Calculated properties

Q: What does EAM (force field) give for Fe4Ni in Fmmm ((001) biaxial strain, ε = +2%)?
A: The strain energy per atom is 8.483 meV per atom and the average in-plane stress (tensile positive) is 5.573 GPa.

Q: What does PBE give for CoPt3Al6 in P3m1 ((0001) biaxial strain, ε = +2.4%)?
A: The atomic volume is 16 Å^3/atom.